Q: What does r2SCAN+rVV10 give for Cr1 Te4 Zr1 in P2/m, monoclinic?
A: The average atomic basin volume of chromium from Bader analysis is 12.2 Å^3, the average atomic basin volume of zirconium from Bader analysis is 14.8 Å^3 and the average atomic basin volume of tellurium from Bader analysis is 36.1 Å^3.